r²SCAN gives CO2 (Pa-3) (remark: doubtful: it includes the strain energy of another functional's geometry) a structural energy difference relative to the P42/mnm form of -8.76 meV per atom. rVV10 predicts that carbon diselenide (P4_2/mnm, No. 136) (initialized in the P41212 phase) has a structural energy difference relative to the P42/mnm form of -6.01 meV per atom.